First-principles data

Ba10CuB5N12 in Imma, No. 74 / r²SCAN+rVV10 / ρ_calc: 5.00 g cm⁻³ / E_compound − E_competing phases: 22 meV/atom / E_coh: 5.24 eV/atom